Simulation summary

| Crystal | Case | Functional | Remark | Result |
|---|---|---|---|---|
| CHCHCHCHCH adsorbed on Rh(100) | - | rev-vdW-DF2 | - | minimum adsorbate–surface C–Rh distance 2.03 angstrom; minimum adsorbate–surface H–Rh distance 1.81 angstrom; length of the longest C-C bond within the adsorbed species 1.45 angstrom; r(C–H) within the adsorbate 1.18 angstrom |
| Al0.25Ga0.75N capped with Si3N4 on its polar surfaces | N vacancy (charge +3; 0.8 Å into the Al0.25Ga0.75N from the interface at the N face (000-1) of Al0.25Ga0.75N; nearest its centre are Ga at 2.3 Å, Ga at 2.3 Å and Ga at 2.4 Å) in a stack | PBEsol on HSE06 geometries | atoms' shifts narrowly missed their lab check; one small model of the interface | mean defect-induced chemical shift of the gallium 2p binding energy (initial state, 2 atoms at 2.3 Å from the defect centre) 1.80 eV; initial-state contribution to the defect-induced Ga 2p binding-energy shift of an atom 2.4 Å from the defect's center 1.71 eV; initial-state contribution to the defect-induced Si 2p binding-energy shift of an atom 2.4 Å from the defect's center 1.49 eV; initial-state contribution to the defect-induced N 1s binding-energy shift of an atom 2.7 Å from the defect's center 1.14 eV; initial-state contribution to the defect-induced N 1s binding-energy shift of an atom 2.8 Å from the defect's center 1.22 eV; initial-state contribution to the defect-induced N 1s binding-energy shift of an atom 3.0 Å from the defect's center 1.08 eV |